{"formula": "Hg4ZnSe5", "sg": "R3m", "xc": "PBEsol", "mean atomic volume [Å^3/atom]": 27.6}
{"formula": "VCoSi", "sg": "F-43m", "case": "+3% uniaxial strain along [001]", "xc": "PBEsol", "theoretical Eg (direct) [eV]": 0.850}
{"formula": "NaAg2NbS4", "sg": "I-42m", "xc": "SevenNet-l3i5 (machine-learned potential)", "remark": "without LO-TO splitting", "top zone-centre optical mode [1/cm]": 393}
{"formula": "LaB6", "sg": "Pm-3m", "case": "at 8 GPa", "xc": "LDA", "lowest zone-center optical phonon frequency (negative if imaginary) [1/cm]": 207.8}
{"formula": "BaZnF4", "sg": "R-3m", "xc": "PBE", "theoretical band-gap energy [eV]": 3.84}
{"formula": "Cu6Ir3Pt", "sg": "P-6m2", "case": "at 2 GPa", "xc": "PBEsol", "mean atomic volume [Å^3/atom]": 12.8}
{"formula": "monoclinic In2Ge2O7", "case": "at 7.5 GPa", "xc": "PBE", "theoretical band-gap energy [eV]": 2.18, "measured": "In2Ge2O7 (C2/m) at ambient pressure: band gap 4.43 eV"}
{"formula": "SnWO5", "sg": "Cm", "case": "at 10 GPa", "xc": "PBE0@PBE", "theoretical band-gap energy [eV]": 4.55}
{"formula": "Na3YBr6", "sg": "Fm-3m", "case": "at 2 GPa", "xc": "PET-MAD-S 1.6 (machine-learned potential)", "mean atomic volume [Å^3/atom]": 31.7}
{"formula": "TiTa", "sg": "Pm-3m", "xc": "PBEsol", "ρ [g/cm3]": 11.25, "mean nearest-neighbour (NN) spacing [Å]": 2.800, "length of lattice vector a [Å]": 3.233, "minimum nearest-neighbour distance for Ti [Å]": 2.800}
{"formula": "Cs4SnWCl12", "sg": "P4/mmm", "xc": "PBE", "heat of formation [eV per atom]": -1.52}
{"formula": "ordered Ge0.5Sn0.5O", "sg": "P4mm", "xc": "r2SCAN", "G_Hill [GPa]": 23.27, "polycrystalline Young's modulus (Hill) [GPa]": 58.96, "C11 [GPa]": 110.1, "C12 [GPa]": 106.6, "C13 [GPa]": 8.80}